formula, symmetry, system, functional, remark, result, measured
Rb2Li2ZrTe4, Ibam, -, r2SCAN meta-GGA, without LO-TO splitting, top optical phonon 331 cm⁻¹, -
Mg2Al2Se5, P-3m1, -, HSE06 hybrid DFT, -, energy of formation -1.18 eV per atom, -
La2Cu2O2SeS, P4mm, -, HSE06 hybrid DFT, -, calculated least direct gap 2.82 eV; density 6.45 g/cm³; energy above competing phases 1 meV/atom, -
Rb3(N3)Cl2, C2/m, -, r2SCAN meta-GGA, -, volume 29.2 Å³ per atom, -
KAlH2F2, P4/mmm, -, r²SCAN+rVV10, -, net moment 0.00 μB per atom, -
CsRbNa2(O2)2, P-3m1, temperature: 300, "PET-MAD, anharmonic (SCPH), static frequency at 300 K (on a structure that the potential relaxed and DFT didn't)", -, static frequency of the lowest optical mode at Γ at 300 K by SCPH in a learned potential 51 cm⁻¹, -
La2O2Te, P-3m1, -, r2SCAN meta-GGA, -, calculated band gap 1.51 eV, -
SrGaH, R-3m, -, r2SCAN meta-GGA, -, net moment 0.00 μB per atom, -
Li2Si7O15, Aem2, -, r²SCAN+rVV10, -, calculated band gap 5.79 eV, -
V3Ga2Al7, I4/mmm, -, "r²SCAN, from the Fermi surface", -, mean plasma frequency 1.11 eV, -
InI2F, Cmcm, -, r²SCAN+rVV10, -, net moment 0.00 μB per atom, -
LiPaP2, P2_1/c, -, r2SCAN meta-GGA, -, electronic permittivity 22.36, -
CaIn2Te4, Cccm, -, HSE06 hybrid DFT, -, calculated least direct gap 1.82 eV, -
CsSnCl3 (caesium tin chloride), R3m, -, "at 0 K, r²SCAN+rVV10", -, largest clamped Pockels coefficient r 69.07 pm/V; clamped n³r in the best direction 655.8 pm/V; largest clamped n³r over the permittivity along the field 23.16 pm/V, -
TlBiCl4, P2/c, -, HSE06 hybrid DFT, -, calculated band gap 3.85 eV, -
Lu2NiZn, Fm-3m, -, r2SCAN meta-GGA, -, density 10.34 g/cm³; energy above competing phases 34 meV/atom; cohesive energy 4.08 eV/atom; states at Fermi level 0.49 per eV per atom, -
ZnInGaTe4, I-4, -, r²SCAN+rVV10, -, calculated least direct gap 1.50 eV, -
K2NaPO4, I-42m, -, r²SCAN+rVV10, -, calculated band gap 4.30 eV, -
CaIrB2, Pnma, -, DFT (PBEsol), -, density 8.66 g/cm³; states at Fermi level 0.72 per eV per atom, -
ScOBr (scandium oxide bromide), Pmmn, -, r2SCAN meta-GGA, -, "electrons' least distance to the next band, among the states near their edge 0.29 eV; holes' least distance to the next band, among the states near their edge 0.00 eV; mean mass of the heavier carrier in r2SCAN 1.78 mₑ; ratio of the heavier carrier's mean mass to the lighter one's in r2SCAN 1.05", -
Sc2Ti2O7, C2/m, -, HSE06 hybrid DFT, -, calculated band gap 3.61 eV, -
Ir2HgTe, P-6m2, -, r²SCAN+rVV10, -, energy of formation 0.28 eV per atom, -
NaAg2, Fd-3m, -, r2SCAN meta-GGA, -, density 6.39 g/cm³; energy above competing phases -44 meV/atom; cohesive energy 2.35 eV/atom; states at Fermi level 0.27 per eV per atom, -
Pb(SCN)Cl, P-1, "gap: HSE06, wavelength: 589, thickness: 500", "an independent-particle absorption spectrum with spin-orbit coupling (PBE, with HSE06's shift)", -, calculated height of the onset of absorption above the band gap with spin-orbit coupling 0.07 eV; spread of the onset of absorption between polarisations with spin-orbit coupling 0.14 eV; absorption coefficient at 589 nm with spin-orbit coupling 0.00 per μm; limiting solar efficiency of a film 500 nm thick with spin-orbit coupling 2.3 %; refractive index at 589 nm with spin-orbit coupling 2.44; birefringence at 589 nm with spin-orbit coupling 0.748, -
K3Au3P2, R-3m, "temperature: 600, doping: 19", scattering in proportion to the density of states in PBEsol, -, "Seebeck coefficient with 10¹⁹ electrons per cm³ at 600 K, with scattering in proportion to the density of states -335 μV/K; Seebeck coefficient with 10¹⁹ holes per cm³ at 600 K, with scattering in proportion to the density of states 442 μV/K", -
K4OCl2, C2/m, -, r2SCAN meta-GGA, -, net moment 0.00 μB per atom, -
MgCdO2, Fd-3m, -, r2SCAN meta-GGA, -, density 6.26 g/cm³; energy above competing phases 61 meV/atom; cohesive energy 4.17 eV/atom, -
anti-Ruddlesden–Popper Ca4As2O, I4/mmm, -, r2SCAN meta-GGA, -, energy of formation -1.95 eV per atom, -
CsCl-type rubidium chloride, -, -, r2SCAN meta-GGA, -, electronic permittivity 2.58, "RbCl (rock-salt, Fm-3m): electronic permittivity = 2.18 (300 K)"
TaMoAs2, P-6m2, -, r2SCAN meta-GGA, -, calculated band gap 0.00 eV, -
HfNI (hafnium nitride iodide), Pmmn, -, r²SCAN+D4, -, density 7.32 g/cm³; energy above competing phases -123 meV/atom, -
BaI2 (barium diiodide), P-3m1, without spin polarization, r²SCAN+rVV10, -, energy of formation -1.99 eV per atom, BaI2 (Pnma): formation enthalpy = -602 kJ/mol (298 K)